Simulation summary

Os (space group #194) | PET-OMAD-S (machine-learned potential) | frequency of the lowest Γ-point optical mode (negative values denote imaginary frequencies) 168.2 cm-1